Computed values

Calculations on the (010) Rb2AgNbS4 surface [Fddd] (16.9 Å film) with r2SCAN yield a CBM depth below vacuum of 3.24 eV. Calculations on the (110) cadmium cyanamide surface [I-42d] (6.9 Å film) with r2SCAN+D3(BJ) yield a CBM depth below vacuum of 3.28 eV. With r2SCAN+D4, we obtain for the (0001) magnesium boron nitride surface [P6_3/m] (8.9 Å film) a CBM depth below vacuum of 2.55 eV. Calculations on the (100) RhSbO4 surface [I4_1md] (9.8 Å film) with HSE06 (remark: doubtful) yield a CBM depth below vacuum of 6.28 eV. Calculations on a two-dimensional (2D) nanosheet of Bi2Sb2S3Te3 [Pm] (1 layer) with LDA yield a CBM depth below vacuum of 4.81 eV. Calculations on the (010) SrSbS2I surface [P2_1/m] (15.7 Å film) with HISS yield a CBM depth below vacuum of 3.14 eV. With WC, we obtain for the (100) surface of LiAg3Cl4 [I-42m] (11.6 Å film) a CBM depth below vacuum of 5.09 eV. With PBEsol, we obtain for the (11-20) surface of MgCd3S3Se [P3m1] (8.3 Å film) a CBM depth below vacuum of 4.11 eV. Calculations on the (110) V2AuS4 surface [Imm2] (12.3 Å film) with HSE06 yield a CBM depth below vacuum of 4.56 eV. Calculations on the (11-20) HgGaSbTe surface [R3m] (11.1 Å film) with PBEsol yield a CBM depth below vacuum of 4.10 eV. Calculations on a two-dimensional (2D) nanosheet of Pb4O2SBr2 [C2/m] (1 layer) with HSE06 yield a CBM depth below vacuum of 3.40 eV. Calculations on a two-dimensional (2D) nanosheet of cadmium(II) chloride with WC yield a CBM depth below vacuum of 4.02 eV. With r2SCAN, we obtain for the (100) Ba2SrB2O6 surface [C2/m] (8.5 Å film) a CBM depth below vacuum of 0.66 eV. With r2SCAN+D3(BJ), we obtain for the (0001) YAgSSe surface [R-3m] (10.9 Å film) a CBM depth below vacuum of 4.39 eV. Calculations on the (11-20) surface of NaLaSe2 [R-3m] (13.0 Å film) with r2SCAN yield a CBM depth below vacuum of 2.42 eV. With HSE12s, we obtain for the (010) BaLaCuS3 surface [P2_1/m] (6.1 Å film) a CBM depth below vacuum of 2.67 eV. With r2SCAN+D3(BJ), we obtain for a two-dimensional (2D) nanosheet of SnPtS2Se2 [C2/m] (2 layers) a CBM depth below vacuum of 5.03 eV. With LDA, we obtain for an antimony-on-lead substitution (Sb(Pb)) in a sheet of CaPb2O2Cl2 (1 in 10) (remark: doubtful) a CBM depth below vacuum of 3.94 eV. Calculations on the (100) Cd4SSe2Te surface [I-42m] (15.3 Å film) with r2SCAN (remark: doubtful: the cell's symmetry or starting geometry may have kept it from a lower structure) yield a CBM depth below vacuum of 4.23 eV. Calculations on a (110)-oriented film of Al2SbBi (about 9 Å thick, with P for the outermost Bi) with HLE17 yield a CBM depth below vacuum of 4.68 eV. With r2SCAN, we obtain for the (11-20) InAl3Sb4 surface [R3m] (8.8 Å film) a CBM depth below vacuum of 3.99 eV. With v2-sregTM, we obtain for the (010) Sr3SSe2 surface [Immm] (12.3 Å film) a CBM depth below vacuum of 2.22 eV. Calculations on the (100) K2HOBr surface [P2_1/m] (6.3 Å film) with SCAN yield a CBM depth below vacuum of 0.77 eV. With HSE06+D3(BJ), we obtain for a two-dimensional (2D) nanosheet of UNI [P4/nmm] (2 layers) (remark: doubtful) a CBM depth below vacuum of 3.80 eV. Calculations on the (001) yttrium sesquitelluride surface [Fddd] (12.9 Å film) with r2SCAN yield a CBM depth below vacuum of 3.80 eV. With r2SCAN, we obtain for the (010) surface of Ta2NiGe [P21/m] (5.4 Å film) a CBM depth below vacuum of 4.25 eV. Calculations on the (11-20) surface of AgBr3 [R-3m] (4.2 Å film) with SCAN+rVV10 yield a CBM depth below vacuum of 5.20 eV. Calculations on the (11-20) NaScS2 surface [R-3m] (3.7 Å film) with HISS yield a CBM depth below vacuum of 2.48 eV. With PBEsol, we obtain for the (010) surface of Cu2SiTe3 [Fdd2] (12.5 Å film) a CBM depth below vacuum of 4.87 eV. With r2SCAN, we obtain for the (100) Sr2Cu2ZnO2S2 surface [I4/mmm] (4.0 Å film) a CBM depth below vacuum of 1.65 eV. Calculations on the (100) Rb2MnHgCl6 surface [Fm-3m] (10.8 Å film) with HSE06 (remark: not the ground state) yield a CBM depth below vacuum of 4.62 eV. With PBEsol+SOC, we obtain for the (100) Sr2IrCuO6 surface [I4/m] (5.3 Å film) (remark: not the ground state) a CBM depth below vacuum of 4.78 eV.